First-principles data

r²SCAN+rVV10 run on C12H14O2S (space group P21) finished: mean C Bader volume = 9.6 Å3, mean H Bader volume = 6.2 Å3, mean O Bader volume = 17.7 Å3, mean S Bader volume = 14.9 Å3
r²SCAN run on ordered GaSb0.125As0.875 (space group F-43m) finished: mean Ga Bader volume = 17.2 Å3, mean Sb Bader volume = 33.5 Å3, mean As Bader volume = 29.2 Å3
r²SCAN run on LiAcVN3 (space group Cmcm) finished: mean Li Bader volume = 2.8 Å3, mean Ac Bader volume = 21.6 Å3, mean V Bader volume = 7.0 Å3, mean N Bader volume = 14.2 Å3
r²SCAN+rVV10 run on KTl2BS3 (space group P21/m) finished: mean K Bader volume = 20.6 Å3, mean Tl Bader volume = 29.7 Å3, mean B Bader volume = 4.3 Å3, mean S Bader volume = 29.6 Å3